rev-vdW-DF2 predicts that the Langmuir-Hinshelwood step hfac* + NH3* → Hhfac* + NH2* on Ru(0001) (Hhfac: hexafluoroacetylacetone (enol), hfac: hexafluoroacetylacetonate) (remark: this method missed its lab check; a lower minimum lies just before the saddle) has an activation barrier with respect to the separately adsorbed reactants of 0.85 eV.
HSE06 hybrid DFT predicts that a vacancy of Mg in MgO (Fm-3m) (in its lowest form at each charge) (remark: the supercell may bias an open shell's anisotropy; not checked against measurements) has a minimum principal component of the elastic dipole tensor, charge state -1, Fermi level at the valence band maximum (positive for expansion) of 1.9 eV, an intermediate principal component of the defect elastic dipole in charge state -1, Fermi energy at the valence-band maximum, positive for a defect that expands the host of 3.6 eV and a largest elastic dipole eigenvalue at charge -1, Fermi energy at the valence-band maximum (positive if the lattice expands) of 3.6 eV.
rev-vdW-DF2//r2SCAN+rVV10 gives an inhibitor layer of pyridine (bound by pyridine → C5H4N* + ½ H2) on clean Cu(111) surface (1.48 nm² cell) (remark: r2SCAN+rVV10 missed its lab check on layers' densities and losses; the full layer is unfavourable at 200 °C and 100 Pa) a saturation packing density, limited by available sites or by a loss of over 0.5 eV in energy gain relative to the first molecule of 4.7 molecules per nm².
RPBE + transition-state theory with r2SCAN vibrations predicts that a vacant silicon site in hexagonal Ti5Si3 (P63/mcm) (remark: the same calculation in r2SCAN missed its lab check on diffusion in compounds; a lower path may exist) has a log10 of the defect diffusivity in the basal plane in cm²/s at 300 °C of -33.8.
r2SCAN+rVV10 predicts that EtOH adsorbed on chlorinated rutile TiO2(110), with 2.6 terminal Cl and 2.6 bridging Cl per nm² (coverage 0.87 per nm², intact) has a shortest bond from adsorbate O to surface Ti of 2.07 Å, a shortest H-bond distance r(H···Cl), adsorbate O-H donor of 2.10 Å, a largest change in oxygen-hydrogen bond length on adsorption of 0.024 Å and a largest change in carbon-oxygen bond length on adsorption of 0.022 Å.
r2SCAN+SOC predicts that orthorhombic LuB2C (Pbam) (r2SCAN structure, axes c < a < b) has a product of bulk resistivity and electron mean free path for current along a, with constant mean free path of 19.7 ×10⁻¹⁶ Ω m², a resistivity–mean free path product for transport along b, constant-λ approximation of 28.8 ×10⁻¹⁶ Ω m², a (ρ₀λ)_c, constant mean free path of 12.9 ×10⁻¹⁶ Ω m² and a ρλ product (constant mean free path, from the direction-averaged conductivity) of 18.4 ×10⁻¹⁶ Ω m².
rev-vdW-DF2//r2SCAN+rVV10 predicts that the etch step (*Si)SiF3 + HF(g) + H2O(g) → *SiH + H2O(g) + SiF4(g) (HF breaking the last Si-Si back bond, with H2O as the proton's relay; once the site has reacted with 2 HF) on Si(111) with one H on each top Si atom (1.15 nm² cell) (remark: not checked against measurements) has a pre-reaction coadsorption energy of both molecules, negative when bound of -0.73 eV, a reaction energy from the separated reactants to the separated products, at the best site found of -1.59 eV and a ΔE_rxn (separated reactants → adsorbed products, before desorption) of -1.35 eV.
r2SCAN-D4//ωB97X-D3(BJ) gives the gas-phase dissociative electron attachment e⁻ + Ta(vinyl)Cl4 → TaCl4 + C2H3⁻ (remark: not checked against measurements) a thermodynamic energy threshold E_thr at 0 K of 2.18 eV.
RPBE predicts that Cu on Co's site in B20 CoSi (P213) (remark: not checked against measurements) has an Ω_rel of 2.8 Å3, a formation energy sensitivity to equibiaxial tensile strain in the (001) plane, ∂E_form/∂ε of -45 meV/% and a strain derivative of the defect formation energy under uniaxial tension along [100] of -16 meV/%.
PBEsol on r2SCAN+rVV10 geometries gives a free-standing (-111) slab of monoclinic (P21/c) HfO2 with 6 cation layers (bare, doped with 2 Lu for Hf and 1 O vacancy per 44 Å² cell, dopants in the outermost cation layer) (remark: not checked against measurements) a solution energy (taking up bixbyite Lu2O3 and giving off monoclinic HfO2) of -0.159 eV per Lu and a doping-induced change in the vacuum level difference (dopant-side surface minus opposite surface) of -0.87 eV.
DLPNO-CCSD(T)/CBS//B3LYP-D4 plus ωB97M-V/SMD solvation with no outer waters gives the aqueous equilibrium [TaF4(OH)2]⁻ + HF ⇌ [TaF5(OH)]⁻ + H2O (remark: not checked against measurements, and ωB97M-V/SMD's mean absolute error on binding constants is 8.1 log units) a log K at 25 °C of 7.7.
harmonic transition-state theory on rev-vdW-DF2 gives the decomposition of adsorbed cyclo[CH(SiI)CHCHCHCH] into the adsorbates cyclo[CH(Si)CHCHCHCH] and I on ScSi(010) terminated by Sc and Si (unit cell with c < a < b) (remark: this method missed its lab check on barriers; the program warned about an electronic state; the path may rise further; a lower path, on which other bonds change too, may exist; the barrier may be far too high, as the path may not begin at the reactant's lowest pose; only an estimate, as no saddle converged) a 300 °C reverse rate constant per site at unit coverages, log10(k/s⁻¹) of -8.9.
r2SCAN-D4//ωB97X-D3(BJ) gives the reactant complex of the gas-phase oxidative addition Co(CH2CHCH2)(CO)2 + NH3 → CoH(CH2CHCH2)(NH2)(CO)2 (singlet) (remark: not checked against measurements) a relative enthalpy at 298 K (vs. separated reactants) of -53.7 kJ mol⁻¹.
r2SCAN+rVV10 gives the reaction O-H* + SiH(NMe2)3 → O-SiH(NMe2)2* + HNMe2 (first ligand exchange) on hydroxylated monoclinic ZrO2(-111), with 4.5 bridging OH per nm² (1.33 nm² cell) a change in the transition-state energy on including ZPE, versus separated reactants of 0.06 eV and a ΔE_ZPE of the overall reaction, from separated reactants to separated products of -0.01 eV.
PBEsol + harmonic transition-state theory on rescaled r2SCAN geometries and vibrations gives hydrogen diffusing interstitially in hexagonal Hf (P63/mmc) (no tunneling, in the fastest direction, nearly isotropic) (remark: the same calculation in r2SCAN missed its lab check on activation energies) a common logarithm of the diffusion constant in m² s⁻¹ at 100 °C of -12.7, a common logarithm of the diffusion constant in m² s⁻¹ at 400 °C of -9.8, a common logarithm of the diffusion constant in m² s⁻¹ at 800 °C of -8.4, an Arrhenius activation energy Ea of diffusion at 400 °C of 0.48 eV and a log10 D0 (D0 in m²/s, T = 400 °C) of -6.1.
LAK ΔSCF on r2SCAN geometries predicts that an O atom (bonded to 1 Hf at 2.10 Å and 2 Zr at 2.12 to 2.17 Å; 3.9 Å into the orthorhombic Hf0.5Zr0.5O2 from the electrode's outer plane that the polarization points away from) in a stack of orthorhombic Hf0.5Zr0.5O2 sandwiched between W(001) electrodes (remark: atoms' shifts narrowly missed their lab check; one small model of the interface; the oxide's binding energies are probably too high) has an O 1s BE (vs. EF, calibrated to one measured line) of 530.53 eV.
rev-vdW-DF2//r2SCAN+rVV10 gives the reaction Se (adatom) + Ge (top layer) → Se (top layer) + Ge (adatom) (incorporation of an adatom) on clean Ge(001)-2×1 (2.56 nm² cell) (remark: not checked against measurements) an incorporation energy ΔE (exothermic negative) of -0.28 eV.
rev-vdW-DF2 on r2SCAN+rVV10 geometries predicts that the reaction La-O + H2O → La-OH + H-O of one molecule with one La-O bond in amorphous-phase LaAlO3 (at one 2.22 Å bond picked for a low transition state and for a low product, with the attacked La bonded to 6 O, and the leaving O to 3 La at angles of 118° and 127° to the bond) (remark: the same calculation in r2SCAN+rVV10 missed its lab check on reaction energies; a learned potential made the glass; other bonds change too; the search is unsure in glasses with a metal; the molecule falls apart with no barrier; the attacked bond doesn't fully break) has a reaction energy ΔE referenced to the isolated molecule and the bare glass, negative if favorable of -1.50 eV.
PBE0-D3(BJ)/SMD//B3LYP-D4 with no outer waters and a literature proton hydration energy predicts that [HfCl(OH)3(H2O)2](aq) + H⁺(aq) + Cl⁻(aq) = [HfCl2(OH)2(H2O)2](aq) + H2O (remark: not checked against measurements, and ωB97M-V/SMD's mean absolute error on binding constants is 8.1 log units) has a log K at 25 °C of 9.5.
optB88-vdW//r2SCAN+rVV10 gives the reaction Mo(CO)6 → Mo(CO)5* + CO at a full inhibitor layer of HCOOH (bound by HCOOH + OH* → CHO2* + H2O; 4.1 per nm²) on amorphous SiO2 with 4.1 OH/nm² (1.45 nm² cell) (remark: not checked against measurements; an unconfirmed saddle; one patch of a glass that a learned potential made; the slab has a lower form) an ETS − E(separated reactants) of 0.71 eV, an activation barrier from the adsorbed state of 1.41 eV and a ΔETS = ETS(with inhibitor) − ETS(without inhibitor), best site on each surface of 0.57 eV.
PW6B95-D3(BJ)//ωB97X-D3(BJ) gives the gas-phase oxygen transfer Ru(chd)(CO)2 + N2O → RuO(chd)(CO)2 + N2 (chd: 1,3-cyclohexadiene) (remark: the same calculation in ωB97M-V missed its lab check on activation energies; a lower saddle may exist) an activation enthalpy at 298 K relative to the separated reactants on the singlet surface of 123.8 kJ mol⁻¹.
HSE06-D3(BJ)//r2SCAN+rVV10 gives the etch step *Ga + *OH + HF(g) + H2O(g) → *Ga-F + H2O(g) + H2O(g) (HF turning OH into H2O, with H2O as the proton's relay) on GaN(0001), with OH on three in four of the top Ga atoms and H2O on the rest (1.05 nm² cell) (remark: not checked against measurements; a barrierless path may exist; a lower path may exist; the polar slab has an unscreened field; the surface is metastable, as it has a lower form) a transition-state energy vs. reactants at infinite separation of -0.81 eV and a reverse barrier from an intermediate of 0.49 eV.
PBE0-D3(BJ) gives gaseous SiH3(SiCl3) an interatomic distance between the central silicon atom and the hydrogen atom of the ligand of 1.483 Å, a Si-Si distance (centre to ligand) of 2.329 Å, an IAO atomic charge at the Si center of 0.29 e and a central-atom Si charge from Bader charge analysis of 2.45 e.
r2SCAN meta-GGA gives gadolinium substituting for silicon in beta-Si3N4 (P63/m) a closest gadolinium–nitrogen distance, charge state 0 of 2.21 Å, a Gd displacement from the ideal lattice site, charge state 0 of 2.15 Å, a closest gadolinium–nitrogen distance, charge state -1 of 2.13 Å and a Gd displacement from the ideal lattice site, charge state -1 of 0.18 Å.